Computed values

| Compound | Symmetry | System | Theory | Remark | Result |
|---|---|---|---|---|---|
| AlMe2Cl adsorbed on Si0.5Ge0.5(100)-(2×1), with one Cl on each dimer atom | - | molecularly adsorbed at 0.82 per nm² | rev-vdW-DF2//r2SCAN+rVV10 | not checked against measurements; one random arrangement of the alloy; counts from the monomer, though the vapour can be largely dimers; at best metastable, as a reacted form is lower in r2SCAN+rVV10 | E_slab+ads − E_slab − E_ads,free -0.47 eV |
| solid form of Ga(C₄H₁₀O)Cl₃ containing the C₄H₁₀O moiety (SMILES CCOCC) | - | hypothetical molecular crystal, P21/c, primitive cell containing 4 f.u., structure prototype: the Al analog | rev-vdW-DF2 | - | ρ 1.720 g/cm³; lattice repeat distance along the unique axis 11.059 angstrom; wavenumber of the softest optical mode at Γ 24 cm-1 |
| gallium(III) arsenide | - | I(As) defect, defect charge of +2 | DFT-HSE06 | - | diagonal element of the isotropic on-site force-constant matrix of I 4.3 eV/Å² |
| gaseous cyclo[C(C(CH3)2)CHCHC(CH2)CHCH] | - | 10 Pa in N₂ carrier gas at 100 Pa | unimolecular rate theory on PBE0-D3(BJ) | the same calculation in ωB97M-V missed its lab check on main-group rates; faster routes may be missing | log10 of an upper bound on the total one-step unimolecular decomposition rate in s⁻¹ at 100 °C -21.0; log10 of an upper bound on the total one-step unimolecular decomposition rate in s⁻¹ at 200 °C -13.0; log10 of an upper bound on the total one-step unimolecular decomposition rate in s⁻¹ at 300 °C -7.7; log10 of an upper bound on the total one-step unimolecular decomposition rate in s⁻¹ at 400 °C -4.0; temperature at which the upper bound on the total single-step unimolecular decomposition rate constant reaches 0.01 s⁻¹ 470 °C |
| monoclinic HfO₂(001)/amorphous SiO₂ stack | - | O atom (bonded to 1 Si at 1.71 Å and 2 Hf at 2.07 to 2.16 Å; 3.0 Å from the defect's centre; 0.2 Å into the monoclinic HfO2 from the interface) at interstitial H (charge +1; 2.2 Å into the amorphous SiO2 from the interface) in a stack | HSE06 ΔSCF | atoms' shifts narrowly missed their lab check; one small model of the interface; includes a wider rearrangement of the stack | O 1s binding energy shift with respect to the same atom without the defect 2.13 eV |
| N vacancy near the interface of pseudomorphic Al₀.₂₅Ga₀.₇₅N on GaN(0001) | - | 3.5 Å into the Al₀.₂₅Ga₀.₇₅N from interface 1, the Ga-face (0001) of GaN against Al₀.₂₅Ga₀.₇₅N, site bonded to 1 Al + 3 Ga | DFT-r2SCAN | one site in one model; shallow levels aren't counted | most stable defect charge state with the Fermi energy at the valence-band maximum of GaN 3 e; stable charge state for the Fermi level at the GaN conduction band minimum 1 e |
| RuAl(110) surface carrying 1.0 F atoms per nm² on its terrace | - | etch step *AlF + *F → AlF2(g) (the Al is an adatom, and takes F from the terrace), 1.00 nm^2 surface supercell | RPBE//r2SCAN+rVV10 | not checked against measurements; its electronic state is in doubt; r2SCAN+rVV10's magnetism here may be an artefact; the open-shell product is less sure | Ea,overall (largest rise from any state to a later one, incl. desorption) 2.59 eV |
| Cu substituting for Ni at the Σ5 (310)[001] symmetric tilt grain boundary in CsCl-type NiAl | - | 1.29 solute atoms per nm² | DFT-r2SCAN | not checked against measurements | most-stable-site segregation energy, bulk NiAl same-site reference, negative when bound -0.26 eV |
| the gas-phase dissociative electron attachment e⁻ + SnH3(OH) → SnH3⁻ + OH | - | - | CCSD(T)//ωB97X-D3(BJ) | not checked against measurements | thermochemical threshold at 0 K 2.00 eV |
| tantalum mononitride | P6̄m2 | freestanding 0.72-nm-thick (0001)-oriented thin film, 5 atomic planes, Ta termination on each side, ordered Cl adsorption on the top surface at 6.7 atoms nm⁻², [11̄00] transport at 300 K | PBEsol + non-self-consistent spin-orbit coupling on rescaled r2SCAN geometries | not checked against measurements; a slightly lower magnetic state may exist; the adsorbed atoms are so close that they probably repel and overlap | Sharvin conductance per unit width with EF shifted by -0.2 eV 6.01 G₀/nm; Sharvin conductance per unit width with EF shifted by -0.1 eV 5.29 G₀/nm; Sharvin conductance per unit width with EF shifted by +0.1 eV 3.23 G₀/nm; Sharvin conductance per unit width with EF shifted by +0.2 eV 2.62 G₀/nm |
| hydroxylated monoclinic ZrO2(-111), with 4.5 bridging OH per nm² | - | C atom (in C9H24N3Zr; bonded to 3 H and C; one of 3 alike) of the adsorbed product of the step O-H* + Zr(NEtMe)4 → O-Zr(NEtMe)3* + HNEtMe, coverage 0.75 per nm² | r2SCAN ΔSCF on r2SCAN+rVV10 geometries | not checked against measurements; the product may have lower forms | core-level C 1s binding-energy shift (relative to C bonded to 3 H and C in gaseous Zr(NEtMe)4) -0.86 eV; initial-state part of the C 1s shift (relative to C bonded to 3 H and C in gaseous Zr(NEtMe)4) 0.22 eV; final-state (screening) part of the C 1s shift (relative to C bonded to 3 H and C in gaseous Zr(NEtMe)4) -1.08 eV |
| reaction ReO₃F(g) → ReO₂F(g) + O(g) | - | - | ωB97M-V//ωB97X-D3(BJ) | not checked against measurements | energy required to break the bond at T = 0 K 5.65 eV |
| hydroxylated monoclinic HfO2(-111), with 2.3 terminal OH, 2.3 bridging OH and 2.3 H2O per nm² | - | reaction O-H* + SiMe3(NMe2) → O-SiMe3* + HNMe2 (first ligand exchange), slab area 1.31 nm² per cell | r2SCAN+rVV10 | this method missed its lab check on barriers; a higher saddle may lie on the way; a lower path may exist; the by-product is still bonded | ΔE‡_rev (adsorbed products → TS) 0.14 eV |
| cluster of 4 Mo atoms on a MoSe₂ monolayer | - | unreacted adsorbed state | r2SCAN+rVV10 | this method missed its lab check; rests on an intact structure that is metastable against reacting with the surface | energy of the heaped or upright form less the flat-lying form -0.48 eV |
| amorphous In-Ga-Zn-O (In:Ga:Zn = 1:1:2) | - | Zn atom (bonded to 4 O; 3.73 Å from the defect) at an O vacancy holding two H (charge +2; as one H on metal and a hydroxyl; the missing O was bonded to 3 In and 1 Zn; nearest metals Zn at 1.9 Å, In at 2.0 Å, In at 2.3 Å, In at 2.9 Å and Zn at 3.7 Å) | HSE06 on r2SCAN geometries | such values missed their lab check; a learned potential made the glass | ⁶⁷Zn NMR quadrupolar coupling parameter C_Q -38.4 MHz |
| 4H-SiC | P63mc | interstitial N next to interstitial O, in its lowest form at each charge | DFT-r2SCAN | not checked against measurements | minimum eigenvalue of the elastic dipole tensor P(q = -1), electron chemical potential at the VBM (positive for a defect that expands the host) 15.9 eV; middle eigenvalue of the elastic dipole tensor, charge state -1, EF at the valence band maximum (positive for lattice expansion) 17.1 eV; maximum principal elastic dipole, charge -1, EF − E_VBM = 0 (positive for expansion) 40.3 eV |
| amorphous In-Ga-Zn-O (In:Ga:Zn = 2:2:1) | - | O atom (bonded to 2 Ga and 2 Zn; 2.46 Å from the defect) at interstitial H (charge +1; as a hydroxyl; nearest metals Ga at 2.2 Å, Ga at 2.5 Å, Ga at 2.7 Å, In at 2.8 Å and Ga at 3.3 Å) | DFT-r2SCAN | such values missed their lab check; a learned potential made the glass | NQCC C_Q for ¹⁷O -2.81 MHz; electric field gradient asymmetry parameter 0.66 |
| reaction 2 Ni(CO)4(g) + 1/2 Si2H6(g) → Ni2Si(s) + 8 CO(g) + 3/2 H2(g) | - | - | CCSD(T) with measured sublimation enthalpies and rev-vdW-DF2's formation energy of the solid | - | ΔrH(298 K) 1.72 eV |
| amorphous InGaZnO4 (cooled at 270 K/ps) | - | O atom (bonded to 1 Ga and 2 Zn; 1.72 Å from the defect) at interstitial H (charge -1; as a hydroxyl; nearest metals Ga at 2.6 Å, Zn at 2.6 Å, Ga at 2.7 Å, Zn at 2.7 Å and In at 3.0 Å) | DFT-r2SCAN | not checked against measurements; a learned potential made the glass; it may ionize in a larger cell; metals trap two of the electrons, and in HSE06 such forms are almost never as stable as charge +1; includes a lasting rearrangement of the glass; without the cell's charged background, about 0.2 eV higher per unit of positive charge; with the core hole its sign may differ | ΔEB(O 1s, initial state) with respect to the pristine-film O average 0.28 eV; initial-state O 1s core-level binding energy shift relative to the same atom in the defect-free structure 0.95 eV |
| the gas-phase reaction SnH3(OH) → SnH2 + H2O | - | - | r2SCAN-D4//PBE0-D3(BJ) | not checked against measurements | heat of reaction at 298 K (ΔH, negative if exothermic) 101.9 kJ/mol |
| alpha-cristobalite SiO₂ (101) surface carrying 4.9 × 10¹⁴ single silanols/cm² | - | band of the skeletal bend at CH bonded to two C and Hf (mixed with the bend of CH bonded to two C and Hf; skeletal bend at HfH bonded to five C, N and O; the higher in wavenumber of 2 such; 2 modes per cell) at the reacting site after the step O-Hf(C5H5)(NMe2)2* → O-HfH(C5H5)(NMe2)* + MeN=CH2 (earlier: HfCp(NMe2)3 binds at O-H and loses NMe2 as HNMe2), supercell cross-section 1.6 nm² | r2SCAN+rVV10 | not checked against measurements; the product may have lower forms | out-of-plane IR intensity per cell 3.3 km/mol |
| gas-phase reaction Rh(EtCp)(cod) → Rh(CH3)(cod) + cyclo[C(CH2)CHCHCHCH] | - | cod: 1,5-cyclooctadiene | CCSD(T)//PBE0-D3(BJ) | the same calculation in ωB97M-V missed its lab check on main-group barriers; the saddle lies below the separated products; a bond opens before this saddle, over an unknown barrier | activation enthalpy of an individual reaction step at 298 K 281.1 kJ/mol |
| hexafluoroacetylacetone (enol) adsorbed on diamond(100)-(2×1), with one H on each dimer atom | - | molecularly adsorbed at 0.99 per nm² | r2SCAN+rVV10 | - | sum of the net atomic Bader charges over the adsorbate -0.04 e; vacuum energy level shift on adsorption 0.05 eV |
| beta-Ga2O3 | C2/m | P on Ga's site, charge +2, on the Ga site with 4 O at 1.84 to 1.87 Å | DFT-r2SCAN | - | mean QTAIM charge q(O) of 2 atoms 3.4 Å from the centre of the defect -1.29 e; Ga Bader charge (one atom, 3.6 Å from the defect center) 1.99 e |
| Si(CH₃)₂(N(C(CH₃)(NCH₃))(CH₃))(ads) on copper (111) | - | - | r2SCAN+rVV10//rev-vdW-DF2 | the same calculation in rev-vdW-DF2 missed its lab check | ΔE_form (ref. CH₄(g), NH₃(g), SiH₄(g), H₂(g)) 3.64 eV |
| freestanding ZnO thin film with (100) surfaces and 12 cation layers derived from the Fm-3m rocksalt structure | - | pristine surface | r2SCAN+rVV10 | not checked against measurements | ⟨dM–O⟩ for surface μ_5-O 2.13 angstrom; mean QTAIM charge of surface O with 5 nearest-neighbour cations -1.29 e |
| amorphous TiO2 with 4.1 OH per nm² | - | tricarbonyl(trimethylenemethane)ruthenium adsorbed on a full inhibitor layer of aniline (bound by aniline + OH* → C6H6N* + H2O; 2.7 per nm²), less one molecule per cell,, 1.46 nm² cell, gas at 10 Pa | transition-state theory on optB88-vdW//r2SCAN+rVV10 | not checked against measurements; one patch of a glass that a learned potential made; with estimated vibrations | log10 θeq of the intact molecule at 250 °C, neglecting reactions -5.7 |
| bcc Mo Σ5 (210)[001] symmetrical tilt grain boundary with Ru impurity | - | area per solute atom of 0.89 nm² | RPBE | the same calculation in r2SCAN missed its lab check | segregation energy at the preferred site with respect to the substitutional position in bulk Mo (negative = exothermic) -0.90 eV |
| a single Ir adatom on Ir(100) | - | - | r2SCAN+rVV10 | this method missed its lab check on metal adatoms | E_ads (vs. isolated atom, negative = bound) -6.714 eV |
| H-covered Si(110) | - | reaction H(g) + H* → H2(g) (abstraction by a radical) at a surface Si atom, periodic surface cell, 1.25 nm² | ωB97M-V//r2SCAN+rVV10 with a CCSD(T) cluster correction | not checked against measurements | reaction energy after desorption of the gaseous product, relative to the separated reactants -1.05 eV; energy of reaction from isolated reactants to adsorbed products, before any product desorbs -1.09 eV; ΔE_des of the gaseous product 0.04 eV |
| SbF₃ as a crystalline solid | - | molecular crystal, space group Ama2, 2 formula units per primitive cell | rev-vdW-DF2 | this method missed its lab check on differences between like compounds; probably too high, as the crystal has no thermal expansion or disorder; the crystal's bond lengths may be wrong, to judge by measurements | ΔS_sub(298 K, 1 bar) 178 J/(mol K) |
| [In(H₂O)₆]³⁺ + CHN₄⁻ ⇌ [In(CHN₄)(H₂O)₅]²⁺ + H₂O in water | - | ligand, in any protonation state: tetrazolate | ωB97M-V/SMD//B3LYP-D4 with 12 explicit outer waters | this method missed its lab check; the method's mean absolute error on like measurements is 1.8 log units | log10 of the complex formation constant at 25 °C 5.4; standard Gibbs free energy of reaction at 25 °C -30.9 kJ/mol |